DFT results

| compound | case | functional | remark | result |
|---|---|---|---|---|
| Zn-Ti co-doped wurtzite AlN with 12.5% Zn and 12.5% Ti on the cation sites | stress-free, one quasi-random Al36Zn6Ti6N48 cell | DFT (LDA) | not checked against measurements | a-axis lattice constant 3.134 angstrom; cell parameter c 4.961 angstrom |
| H-terminated Si(111) (one H per surface Si atom) | band of the skeletal bend at N bonded to two C and Hf (mixed with the skeletal bend at Hf bonded to three N and Si; 3 modes per cell) at the reacting site after the step Si-H* + Hf(NEtMe)4 → Si-Hf(NEtMe)3* + HNEtMe, 1.2 nm² cell | rev-vdW-DF2 | not checked against measurements; the product may have lower forms | I_IR per cell (E ⊥ surface) 7.6 km/mol |